At the r²SCAN+D3(BJ) level, a S-on-As substitution (site 2 of 6) in As6 Ga1 In6 P1 [Cm, monoclinic] (site fraction 1/18) shows a calculated energy gap between occupied and unoccupied states of 0.000 eV.
At the DFT-r2SCAN level, the (100) surface of SrNiGeN [P4/nmm] (5.6 Å film) (remark: doubtful) shows an electronic density of states near the Fermi level (within about 0.2 eV) of 0.452 states/eV per atom.
At the r²SCAN+SOC level, a neutral Ge antisite on the Ta site in tantalum vanadium germanide Ta4VGe3 [C2/c, monoclinic] (32-atom supercell, referenced to the pure elements) (remark: doubtful: it includes the strain energy of another functional's geometry) shows a defect formation energy of 2.15 eV.
According to DFT-HSE06, intermetallic Hf6HgPb2 [P-62m, hexagonal] has an electronic density of states near the Fermi level (within about 0.4 eV) of 0.513 states/eV per atom.
According to Stillinger-Weber (force field), HgZn3Se4 [P3m1] has a volume per atom of 24.0 Å^3/atom.
According to MACE-MPA-0 (machine-learned potential), Co7Ge3 [C2/m] has a shear modulus (VRH average) of 62.16 GPa, an E_VRH of 168.9 GPa, a Voigt-Reuss-Hill Poisson ratio ν_VRH of 0.358, a polycrystalline longitudinal sound velocity of 5.572 km/s, a transverse wave speed cT in a polycrystalline solid of 2.618 km/s and a θD^el of 388.2 K.
At the DFT-PBEsol level, the (11-20) surface of intermetallic YScPd4Sn2 [R-3m, rhombohedral] (4.6 Å slab) (remark: doubtful) shows an electronic density of states near the Fermi level (within about 0.2 eV) of 0.535 states/eV per atom.
According to r²SCAN+D3(BJ), a neutral Ti antisite on the Ta site in potassium titanium tantalum oxide K3TiTa2O9 [P-3m1, trigonal] (supercell size: 30 atoms) has an electronic density of states near the Fermi level (within about 0.4 eV) of 0.438 states/eV per atom.
According to r²SCAN+SOC, a neutral missing Pt atom in intermetallic Hf6PtSn [Pm-3, cubic] (32-atom supercell, referenced to the pure elements) (remark: doubtful: it includes the strain energy of another functional's geometry) has a defect formation energy of 5.44 eV.
At the DFT-r2SCAN level, a neutral Zn antisite on the Cd site (site 1 of 2) in ordered Cd0.8Zn0.2Te [I-4m2, tetragonal] (30-atom supercell, referenced to the pure elements) shows a defect formation energy of 0.04 eV.
At the DFT-PBEsol level, the aluminum sulfide Al2S3 [R-3c, rhombohedral] shows a K0 of 103 GPa.
According to DFT (LDA), the (101) surface of Ag3Te2 [P-421m] (8.3 Å film) (remark: doubtful: it includes the strain energy of another functional's geometry) has a surface energy per unit area of 0.41 J/m².
At the DFT-HSE06 level, the (010) surface of strontium sulfide SrS3 [Aea2, orthorhombic] (16.1 Å slab) shows a calculated min. direct gap of 2.274 eV.
At the DFT-PBEsol level, intermetallic Mg5InGa2 [C222, orthorhombic] shows a formation energy per atom of -0.08 eV per atom.
At the DFT-PBEsol level, a neutral Ge antisite on the Sn site (site 1 of 5) in C1 Ge8 Sn5 [Cm, monoclinic] (supercell size: 42 atoms) shows an electronic density of states near the Fermi level (within about 0.4 eV) of 0.132 states/eV per atom.
According to PET-OMat-S (machine-learned potential), Ti substituting for Cr in CrIr3 [Pm-3m] (1 in 8) has a substitution energy E_sub of -1.91 eV.
At the DFT-r2SCAN level, a Mo-on-Ru substitution (site 1 of 2) in barium lanthanum ruthenium oxide Ba4LaRu3O12 [R-3m, rhombohedral] (site fraction 1/6) (remark: not the ground state) shows an electronic density of states near the Fermi level (within about 0.4 eV) of 0.322 states/eV per atom, a spin polarisation in the vicinity of the Fermi level of -67.88 %, a total spin moment ms of the cell of 8 Bohr magnetons and a maximum local spin moment of 1.151 Bohr magnetons.
At the DFT-PBEsol level, As substituting for S (2-fold site) in NaH2S2O4 [C2] (1 in 8) shows a total spin moment ms of the cell of 1 Bohr magnetons and a maximum local spin moment of 0.350 Bohr magnetons.
At the MACE-MPA-0 (machine-learned potential) level, Mg4PbSe5 [Imm2] shows a shear modulus (VRH average) of 9.76 GPa, an E_VRH of 27.07 GPa and a Voigt-Reuss-Hill Poisson ratio ν_VRH of 0.387.
At the r²SCAN+D3(BJ) level, an ultrathin sheet of Al1 Ge1 Te3 [P-31m, trigonal] (thickness 1 layer) shows a cleavage energy Ecl of 0.27 J/m².
According to DFT-r2SCAN, an In-on-Ca substitution in perovskite CaTiO3 [Pnma, orthorhombic] (site fraction 1/8) has a substitution energy E_sub of 5.04 eV.
At the DFT-r2SCAN level, the (100) surface of hafnium titanium molybdenum nitride HfTi4MoN6 [C2/m, monoclinic] (9.1 Å slab) shows a vacuum work function of 3.42 eV.
According to DFT-r2SCAN, a K-on-Sr substitution in strontium platinum silver antimonide Sr2Pt3AgSb4 [C222, orthorhombic] (site fraction 1/6) has a lattice constant a of 6.646 Å, a lattice constant b of 6.659 Å, a c-axis lattice parameter of 10.81 Å, an average nearest-neighbor distance at the 16-coordinate dopant site of 3.596 Å and a per-atom volume change ΔV/V0 of 0.196 %.
According to HSE12s, the (11-20) surface of LaPdSi [P63/mmc] (8.4 Å film) has an electronic density of states near the Fermi level (within about 0.2 eV) of 0.806 states/eV per atom.